* wurtzite BAs in P63mc: r2SCAN+rVV10 density 5.24 g/cm3, energy above the lowest-energy combination of other phases 18 meV atom⁻¹, cohesion energy 4.79 eV/atom [experiment: BAs (zincblende, F-43m): density = 5.22 g/cm³ (300 K)]
* ScAlP2 in I-42d: HSE06+D3 net spin moment 0.00 Bohr magnetons per atom
* Ca4VO5 in I4/m: r2SCAN+U energy above the lowest-energy combination of other phases 35 meV atom⁻¹
* MnGe2O6 in P4_2/mnm: r²SCAN bulk elastic modulus 253 GPa
* Ga2PtNi2La5Si3BrF in P3m1: r2SCAN+rVV10 formation enthalpy -1.30 eV/atom
* Al2Os2Ru4MgSi7 in P-1: r²SCAN net spin moment 0.00 Bohr magnetons per atom
* Al3LiNa3K3Ge2O12 in P1, (0 1 2) face: r²SCAN (remark: may be polar) surface formation energy 0.90 J/m²
* BiTeO3I in Pmn2_1: HSE06 net spin moment 0.00 Bohr magnetons per atom
* BeCs2SiTe2Se2 in C2: r²SCAN shear modulus G 6 GPa, elastic modulus (E) 16 GPa
* RuMg2Cl6 in C2/m: HSE06 calculated band-gap energy 3.64 eV
* Cu2SiTe3 in Cc, (1 3 -3) face: r²SCAN (remark: may be polar) surface formation energy 0.36 J/m²
* YNa5Sb4Te10 in I4_1/a: r²SCAN density 5.17 g/cm3, energy above the lowest-energy combination of other phases 8 meV atom⁻¹, cohesion energy 2.86 eV/atom